NiVO₃(101̄) (P1̄) (O-terminated, with 2 O beneath, from the bulk band edges) was studied in r²SCAN+U, where its E_vac − E_CBM equals 4.53 eV.
hexagonal lanthanum(III) hydroxide(112̄0) (P6₃/m) (terminated by 2 H, with O and O beneath, from the bulk band edges) was studied in DFT (r2SCAN), where its E_vac − E_CBM equals 1.38 eV.
A (001)-oriented surface of natrite (soda ash) (terminated by a half layer of Na, with O beneath, from the bulk band edges) was studied in hybrid DFT (HSE06), where its E_vac − E_CBM equals -1.06 eV.
Ag₂GaBS₄(110) (I4̄) (S-terminated, with AgGa beneath, from the bulk band edges) was studied in DFT (r2SCAN), where its E_vac − E_CBM equals 3.78 eV.
BaBi₂O₆(010) (Fddd) (BaBi₂O₆-terminated, with BaBi₂O₆ beneath, from the bulk band edges) was studied in DFT (r2SCAN), where its E_vac − E_CBM equals 5.16 eV.
Within hybrid DFT (HSE06), a (010)-oriented surface of GaNbO₄ (gallium orthoniobate) (C2/m) (GaNbO₄-terminated, with GaNbO₄ beneath, from the bulk band edges) is found to have an E_vac − E_CBM of 3.07 eV.
Within hybrid DFT (HSE06), the (10-12) surface of CuAuGa2O4 (P-6m2) (ending in half a plane of O over CuO, from the bulk band edges) is found to have an E_vac − E_CBM of 4.34 eV.
Within hybrid DFT (HSE06), 10H-carborundum(112̄0) (P3m1) (SiC-terminated, with SiC beneath, from the bulk band edges) is found to have an E_vac − E_CBM of 3.56 eV. Experimentally, SiC (4H, P63mc) has an electron affinity of 3.8 eV (approximate value).
Within hybrid DFT (HSE06), the (10-1) surface of BaNbF7 (P21/m) (ending in F over 2 F, F, Nb, Ba and 2 F, from the bulk band edges) is found to have an E_vac − E_CBM of 3.87 eV.
Ba₅Mo₂N₇(111) (P1̄) (Ba-terminated, with Ba, N, N, N, 2 Ba, BaN, N, N and Mo beneath, from the bulk band edges) was studied in hybrid DFT (HSE06) (remark: The ionisation energy lies outside the usual range, so it may be wrong), where its E_vac − E_CBM equals -0.09 eV.
Sc₃WO₇(011) (C222₁) (terminated by 0.5 O (out of 3 O), with 3 O and 2 O beneath, from the bulk band edges) was studied in r²SCAN+U, where its E_vac − E_CBM equals 3.89 eV.
Within DFT (r2SCAN), Y₃ScO₆(201) (Ia3̄) (Y-terminated, with YO₂ beneath, from the bulk band edges) is found to have an E_vac − E_CBM of 0.80 eV.